ordered SrBr₀.₇₅Cl₁.₂₅ (#6)
functional: HSE
computed minimum direct band gap: 6.174 eV

ordered MgS₀.₅Se₀.₅ (#156)
functional: WC
computed E_gap: 2.72 eV

In5Ga2As7 (R3m), on the lattice of In5Ga2P7
functional: HSE
computed E_gap: 0.96 eV

Sc3Ni2Zn (P4/mmm), -2.4% biaxial strain in the (100) plane
functional: GGA-PBEsol
mean atomic volume: 15.8 A^3/atom

Ag2Ni3Sn2 (R-3m)
functional: HISS+SOC
computed E_gap: 0.00 eV

RbKAu₂SeS (#38), -0.5% (001) biaxial strain
functional: SCAN+rVV10
computed minimum direct band gap: 2.392 eV

Ta₂WN₃ (#38)
functional: SevenNet-0 (machine-learned potential)
Voigt–Reuss–Hill shear modulus: 129.8 GPa
isotropic Young's modulus in the Voigt–Reuss–Hill (VRH) scheme: 344.4 GPa
Poisson's ratio (Voigt–Reuss–Hill average): 0.327
longitudinal wave velocity of the polycrystalline aggregate: 5.794 km/s
transverse elastic wave velocity in the polycrystal: 2.936 km/s
Debye temperature from elastic constants: 443.2 K

Mg₂Cd₂ZnTe₅ (#119)
functional: HSE
computed minimum direct band gap: 2.173 eV

hcp Ni (P63/mmc), +4.5% shear strain between [1-100] and [11-20]
functional: r2SCAN+rVV10
electronic DOS in a window of about ±0.2 eV centered on the Fermi energy: 1.489 states/eV per atom
average Fermi velocity: 2.589 10⁵ m/s
spin polarisation in the vicinity of the Fermi level: -80.64 %
maximum local spin moment: 0.697 μ_B
lab value: unstrained Ni (fcc, Fm-3m): ordered moment 0.6 μB (for Ni, 0 K, neutron diffraction)

TaB (#63), uniaxial strain ∥ [001]: +1.5%
functional: rSCAN
computed E_gap: 0.00 eV
lab value: unstrained TaB (Cmcm): band gap 0 eV (a metal, no gap)

ordered Si₀.₅Ge₀.₅ (#4), uniaxial strain ∥ [100]: -2%
functional: DD-r2SCANH
computed E_gap: 1.22 eV
lab value: Si0.5Ge0.5 (alloy, amorphous): optical gap 1.43 eV (film, hydrogenated a-Si,Ge:H, about 50 at.% Ge, magnetron sputtered, Tauc plot)

HfNiBi (#216), +3% (110) biaxial strain
functional: LDA
electronic DOS in a window of about ±0.2 eV centered on the Fermi energy: 0.632 states/eV per atom
average Fermi velocity: 4.394 10⁵ m/s

Zr5TaIr2 (P-4m2), on the lattice of Ti5TaIr2
functional: r²SCAN
resistivity ρ at 300 K: 37.3 μΩ·cm

KLi2P (R-3m)
functional: GGA-PBEsol
mean atomic volume: 21.5 A^3/atom

Mg3Zn5Ge4 (P-43m)
functional: WC
mean atomic volume: 18.8 A^3/atom

ordered Hf₀.₅Zr₀.₅O₂ (#113)
functional: HSE
computed minimum direct band gap: 5.436 eV

MnP-type PtGe (#62), +3% (001) biaxial strain
functional: GGA-PBEsol
remark: without LO-TO splitting
highest optical phonon frequency at Γ: 240 cm^-1

SrPdAuAg (#119), lattice fixed to that of CaPdAuAg
functional: HSE12s
computed E_gap: 0.00 eV

SrZn2SiAs (I4mm)
functional: GGA-PBEsol
mean atomic volume: 19.6 A^3/atom

IrSi (#129)
functional: OFR2
remark: doubtful
average Fermi velocity: 4.606 10⁵ m/s

Hg₂Zn₄TeSSe₄ (#5)
functional: r2SCAN+D4+SOC
mean atomic volume: 24.8 A^3/atom

ordered Ga₀.₄Al₀.₆Sb (#160), 4 GPa
functional: r²SCAN
lattice parameter a: 4.266 angstrom
lattice parameter c: 52.21 angstrom
crystallographic density Dx: 5.020 g/cc
⟨dNN⟩: 2.608 angstrom
⟨dNN⟩ (Sb site, 4-fold coordination): 2.612 angstrom

Bi3O4Br (P4/mmm)
functional: LDA
min. optical phonon freq. at Γ (imag. as negative): 57.60 cm^-1
⟨ε∞⟩: 6.866
directionally averaged long-wavelength refractive index: 2.620
signed birefringence (nε − nω): -0.182

SrAl₂Te₄ (#125), -3% biaxial (110) strain at constant perpendicular cell length
functional: GGA-PBEsol
remark: doubtful
ε(0): 11.8

Zr₄IrCu (#65)
functional: rev-vdW-DF2
electronic DOS in a window of about ±0.2 eV centered on the Fermi energy: 0.537 states/eV per atom

Sn5S2Se2Te (R3m), +2.4% biaxial strain in the (10-10) plane
functional: r²SCAN
remark: doubtful: the cells may differ in a second way, such as a distortion that only some of them made, so their differences needn't come from the stated change
energy difference ΔE with respect to the unstrained lattice: 4.707 meV atom⁻¹

Ga₃BN₂P₂ (#156)
functional: AM05
mean atomic volume: 13.5 A^3/atom

CrB (#63), +2.4% shear deformation between [100] and [010]
functional: HSE
remark: without LO-TO splitting
highest optical phonon frequency at Γ: 844 cm^-1

GaAl₄As₂Sb₃ (#119)
functional: r²SCAN
mh* (harmonic average over directions): 0.201 m_e
Voigt–Reuss–Hill shear modulus: 36.41 GPa
isotropic Young's modulus in the Voigt–Reuss–Hill (VRH) scheme: 91.32 GPa
elastic stiffness coefficient c11: 117.2 GPa
elastic stiffness coefficient c12: 23.71 GPa

ZrRhNiIn (#216)
functional: GGA-PBEsol
ΔEf: -0.56 eV/atom

NbCoGa2 (P4/mmm)
functional: WC
electronic DOS in a window of about ±0.2 eV centered on the Fermi energy: 0.480 states/eV per atom
average Fermi velocity: 4.578 10⁵ m/s
spin polarisation in the vicinity of the Fermi level: 16.20 %
maximum local spin moment: 0.407 μ_B

CdIn₂TeSSe₂ (#1)
functional: PET-OMAD-S (machine-learned potential)
Voigt–Reuss–Hill shear modulus: 14.94 GPa
isotropic Young's modulus in the Voigt–Reuss–Hill (VRH) scheme: 38.00 GPa
highest phonon frequency at q = 0 for the cell used in the calculation: 289.7 cm^-1
formation energy referenced to the C2 phases of CdIn₂S₂Se₂ and CdIn₂Te₂Se₂: 2.794 meV atom⁻¹
Poisson's ratio (Voigt–Reuss–Hill average): 0.272
longitudinal wave velocity of the polycrystalline aggregate: 2.980 km/s